[r²SCAN+rVV10] Zn₉Ga₄Te₁₁ (space group Pmm2), (010) surface: surface energy = 0.43 J/m²
[DFT-r2SCAN] Fe₂CoAs₂P₄ (space group P2₁/c), (100) surface, non-spin-polarized: surface energy = 1.10 J/m²